Rb2VBr2I4 [I4/mmm] by HSE06 hybrid DFT => hole conductivity effective mass (directional harmonic mean) 0.852 m₀, maximum local spin moment 1.151 μB
C18H4Cl4As4S4 [P-1] by HLE16 (remark: doubtful) => hole conductivity effective mass (directional harmonic mean) 2.819 m₀
Li2ThBi2 [P-3m1], at 1 GPa by TM => hole conductivity effective mass (directional harmonic mean) 0.268 m₀
RbMg4Sb3 [P4/mmm] by mTASK => hole conductivity effective mass (directional harmonic mean) 0.588 m₀
PbCd3Se2S2 [P1], P1 order with 68% unlike pairs by rev-vdW-DF2 => hole conductivity effective mass (directional harmonic mean) 0.786 m₀
C6H4BCl3N2Se [C2/m] by r²SCAN+D3(BJ) (remark: doubtful) => hole conductivity effective mass (directional harmonic mean) 2.425 m₀
Pb5HgS6 [C2/m] by r2SCAN meta-GGA (remark: doubtful) => hole conductivity effective mass (directional harmonic mean) 0.475 m₀
C4H9NSe3 [P212121] by rVV10 => hole conductivity effective mass (directional harmonic mean) 1.289 m₀